Simulation summary

Task: estimate the HISS result for a Si vacancy near the interface of SiO2 on 4H-SiC(11-20) (4H-SiC side of interface 2, depth 2.2 Å, site with 4 C neighbors) (remark: one site in one model; shallow levels aren't counted; the defect moves or rebonds away from this site; includes a wider rearrangement of the stack).
Answer: equilibrium charge state for EF = E_VBM of 4H-SiC 2 e and lowest-formation-energy charge state at the 4H-SiC conduction band minimum -1 e